DFT results

At the r2SCAN level, Ca2RhGa12 (P4/mmm) shows a shortest Ga–Ga bond length of 2.44 Å, a first-neighbor distance r(Rh–Ga) of 2.53 Å and a first-neighbor distance r(Ca–Ga) of 3.16 Å.
At the r2SCAN level, FrPN2 (C2/c) shows an electron DOS effective mass of 0.36 mₑ, an effective density of states at the conduction band edge at 300 K of 5.5e+18 cm⁻³, an energy separation between the two lowest conduction bands of 1.14 eV, a hole effective mass mh* of 2.2 mₑ, a hole density-of-states effective mass of 6.1 mₑ and a Nv at 300 K of 3.8e+20 cm⁻³.